a-InGaZnO4, Zn atom (bonded to 4 O; 3.50 Å from the defect) at an O vacancy (charge +2; the missing O was bonded to 3 In and 1 Zn; nearest metals In at 2.1 Å, Zn at 2.2 Å, In at 2.4 Å, In at 2.9 Å and Ga at 3.0 Å)
functional: HSE06 on r²SCAN geometries
remark: such values missed their lab check; a learned potential made the glass
zinc-67 quadrupolar coupling C_Q: 12.4 MHz